Computed values

* YAlC in Cmcm, (110) face: DFT-r2SCAN surface energy 1.40 J/m^2
* Hf2TiN in P63/mmc: r²SCAN+rVV10 D_calc 10.85 g/cm³, cohesion energy 6.79 eV/atom, density of states at the Fermi level 0.772 per eV per atom
* Cu₇Au in P4/mmm: r²SCAN+rVV10 volume per atom 12.1 Å³ per atom
* Cu₃Ga₃Te₄Se₂ in C2: the study of doping limits (r²SCAN, against HSE06's band edges) n-type doping limit below the CBM 0.56 eV, p-type Fermi level limit above Ev -0.27 eV